DFT results

| crystal | space group | functional | absorption cross section per unit volume of a small sphere in water from 400 to 700 nm [μm²/μm³] | absorption cross section per unit volume of a small sphere in water from 700 to 1350 nm [μm²/μm³] |
|---|---|---|---|---|
| Sc3Ni2CuAl3 | P-62m | DFT-r2SCAN | 15 | 4.9 |
| Ba₂PtZn₂ | C2/m | DFT-r2SCAN | 30 | 7.5 |
| YNi₄Cd | F4̄3m | DFT-r2SCAN | 22 | 3.9 |
| YMn₂P₂ | I4/mmm | DFT-r2SCAN | 16 | 5.5 |
| TiVMnFe | P4mm | DFT-r2SCAN | 12 | 5.6 |
| Ti₄AlAsN₂ | P6̄m2 | DFT-r2SCAN | 14 | 5.1 |
| Fe₃InGe₂ | P6/mmm | DFT-r2SCAN | 14 | 4.2 |
| Ba₂LaIr | R3m | DFT-r2SCAN | 23 | 8.8 |
| La₆In₅Al | Immm | DFT-r2SCAN | 18 | 3.8 |
| Ba₂Zn₃Al₄Ge | P4̄m2 | DFT-r2SCAN | 13 | 6.2 |
| Au₆Sn₂Ge | C2/m | DFT-r2SCAN | 14 | 2.9 |
| Y₅BiSb₄ | Immm | r2SCAN+rVV10 | 12 | 4.4 |